Computed values

Q: What does ωB97M-V/SMD//B3LYP-D4 give for the second intermediate in the H3PO4-assisted hydrolysis of the Si–N bond of Si(NH2)(OH)2-N(SiH3)2 (silicon nitride cluster model) in aqueous solution (3 further explicit waters, etchant at 1 mol/L, associative path; at this point: adduct)?
A: The WBI of the Si–N bond to the leaving group is 0.67, the intrinsic atomic orbital partial charge on the central silicon atom is 1.80 e and the IAO charge on the leaving N is -1.34 e.

Task: estimate the ωB97M-V/SMD//B3LYP-D4 result for the first transition state for cleavage of the Si-N bond in the silicon nitride cluster model Si(NH2)3-NHSiH3 by aqueous H2PO4⁻ (3 further explicit waters, etchant at 1 mol/L, associative path; at this point: Si-O forms).
Answer: WBI of the Si–N bond to the leaving group 0.82, intrinsic atomic orbital partial charge on the central silicon atom 1.73 e, IAO charge on the leaving N -1.17 e and Wiberg bond order of the Si–O bond being formed 0.21

Task: estimate the ωB97M-V/SMD//B3LYP-D4 result for the first transition state in the aqueous cleavage of the Si-N bond of Si(NH2)3-NHSiH3 (a cluster model of silicon nitride) by OH⁻ with N(CH3)4⁺ (3 further explicit waters, etchant at 1 mol/L, its parts already together, associative path; at this point: Si-O forms).
Answer: WBI of the Si–N bond to the leaving group 0.76, intrinsic atomic orbital partial charge on the central silicon atom 1.72 e, IAO charge on the leaving N -1.18 e and Wiberg bond order of the Si–O bond being formed 0.12

Task: estimate the ωB97M-V/SMD//B3LYP-D4 result for the third transition state in the aqueous cleavage of the Si-N bond of Si(OH)2F-NHSiH3 (a cluster model of silicon nitride) by H3PO4 (3 further explicit waters, etchant at 1 mol/L, associative path; at this point: Si-N breaks).
Answer: WBI of the Si–N bond to the leaving group 0.20, intrinsic atomic orbital partial charge on the central silicon atom 1.95 e and IAO charge on the leaving N -0.98 e

Task: estimate the ωB97M-V/SMD//B3LYP-D4 result for the fifth transition state in the aqueous cleavage of the Si-N bond of SiF3-NHSiH3 (a cluster model of silicon nitride) by water (helped by H2SO4) (3 further explicit waters, etchant at 1 mol/L, its parts already together, associative path; at this point: Si-O breaks and H transfer).
Answer: WBI of the Si–N bond to the leaving group 0.47, intrinsic atomic orbital partial charge on the central silicon atom 1.99 e and IAO charge on the leaving N -0.94 e

Q: What does ωB97M-V/SMD//B3LYP-D4 give for the first transition state in the aqueous cleavage of the Si-N bond of SiCl(OH)2-NHSiH3 (a cluster model of nitride with leftover Cl) by OH⁻ (3 further explicit waters, etchant at 1 mol/L, associative path; at this point: Si-O forms and H transfer)?
A: The WBI of the Si–N bond to the leaving group is 0.76, the intrinsic atomic orbital partial charge on the central silicon atom is 1.71 e, the IAO charge on the leaving N is -1.19 e and the Wiberg bond order of the Si–O bond being formed is 0.14.

Task: estimate the ωB97M-V/SMD//B3LYP-D4 result for transition state 2 of the aqueous Si(OH)3-N(SiH3)2 + HF reaction (Si-N cleavage, silicon nitride cluster model) (3 further explicit waters, etchant at 1 mol/L, associative path; at this point: H transfer).
Answer: WBI of the Si–N bond to the leaving group 0.57, intrinsic atomic orbital partial charge on the central silicon atom 1.87 e and IAO charge on the leaving N -1.23 e

Q: What does ωB97M-V/SMD//B3LYP-D4 give for transition state 1 of the Si(CH3)2(NH2)-NHSiH3 + OH⁻ reaction in water (Si–N scission, cluster model of SiCN) (3 further explicit waters, etchant at 1 mol/L, associative path; at this point: Si-O forms)?
A: The WBI of the Si–N bond to the leaving group is 0.76, the intrinsic atomic orbital partial charge on the central silicon atom is 1.56 e, the IAO charge on the leaving N is -1.16 e and the Wiberg bond order of the Si–O bond being formed is 0.24.

Task: estimate the ωB97M-V/SMD//B3LYP-D4 result for the second activated complex formed as F⁻ breaks the Si–N bond of Si(NH2)3-N(CH3)SiH3 (a cluster mimicking SiCN) in aqueous solution (3 further explicit waters, etchant at 1 mol/L, associative path; at this point: H transfer).
Answer: WBI of the Si–N bond to the leaving group 0.46, intrinsic atomic orbital partial charge on the central silicon atom 1.73 e and IAO charge on the leaving N -0.88 e

Q: What does ωB97M-V/SMD//B3LYP-D4 give for the second intermediate in the H2SO4-assisted hydrolysis of the Si–N bond of Si(OH)3-NH2 (silicon nitride cluster model) in aqueous solution (3 further explicit waters, etchant at 1 mol/L, its parts already together, associative path; at this point: adduct)?
A: The WBI of the Si–N bond to the leaving group is 0.42, the intrinsic atomic orbital partial charge on the central silicon atom is 1.87 e and the IAO charge on the leaving N is -0.77 e.

Task: estimate the ωB97M-V/SMD//B3LYP-D4 result for the fifth transition state in the aqueous cleavage of the Si-N bond of Si(NH2)2(OH)-NHSiH3 (a cluster model of silicon nitride) by HF with H3O⁺ (3 further explicit waters, etchant at 1 mol/L, its parts already together, associative path; at this point: Si-N breaks).
Answer: WBI of the Si–N bond to the leaving group 0.07, intrinsic atomic orbital partial charge on the central silicon atom 1.89 e and IAO charge on the leaving N -1.02 e

Q: What does ωB97M-V/SMD//B3LYP-D4 give for the third intermediate in the aqueous cleavage of the Si-N bond of Si(NH2)2(OH)-NHSiH3 (a cluster model of silicon nitride) by HF with acetic acid (3 further explicit waters, etchant at 1 mol/L, its parts already together, associative path; at this point: adduct)?
A: The WBI of the Si–N bond to the leaving group is 0.66, the intrinsic atomic orbital partial charge on the central silicon atom is 1.80 e, the IAO charge on the leaving N is -1.20 e and the WBI(Si–F, new bond) is 0.47.

Q: What does ωB97M-V/SMD//B3LYP-D4 give for the sixth transition state in the aqueous cleavage of the Si-N bond of Si(NH2)2(OH)-NHSiH3 (a cluster model of silicon nitride) by H2SO4 (3 further explicit waters, etchant at 1 mol/L, its parts already together, associative path; at this point: Si-N breaks)?
A: The WBI of the Si–N bond to the leaving group is 0.11, the intrinsic atomic orbital partial charge on the central silicon atom is 1.81 e and the IAO charge on the leaving N is -1.00 e.

Q: What does ωB97M-V/SMD//B3LYP-D4 give for the first transition state in the aqueous cleavage of the Si-N bond of Si(OH)3-NHSi(OH)3 (a cluster model of silicon nitride) by F⁻ (3 further explicit waters, etchant at 1 mol/L, associative path; at this point: Si-F forms)?
A: The WBI of the Si–N bond to the leaving group is 0.75, the intrinsic atomic orbital partial charge on the central silicon atom is 1.87 e, the IAO charge on the leaving N is -1.22 e and the Wiberg bond order of the Si–F bond being formed is 0.21.

Task: estimate the ωB97M-V/SMD//B3LYP-D4 result for the first transition state in the aqueous cleavage of the Si-N bond of Si(NH2)3-NHSi(OH)3 (a cluster model of silicon nitride) by F⁻ (3 further explicit waters, etchant at 1 mol/L, associative path; at this point: Si-F forms).
Answer: WBI of the Si–N bond to the leaving group 0.73, intrinsic atomic orbital partial charge on the central silicon atom 1.73 e, IAO charge on the leaving N -1.21 e and Wiberg bond order of the Si–F bond being formed 0.18

Task: estimate the ωB97M-V/SMD//B3LYP-D4 result for the fourth transition state in the aqueous cleavage of the Si-N bond of Si(NH2)3-NHSiH3 (a cluster model of silicon nitride) by H2SO4 (3 further explicit waters, etchant at 1 mol/L, its parts already together, associative path; at this point: Si-O forms).
Answer: WBI of the Si–N bond to the leaving group 0.82, intrinsic atomic orbital partial charge on the central silicon atom 1.77 e, IAO charge on the leaving N -1.18 e and Wiberg bond order of the Si–O bond being formed 0.06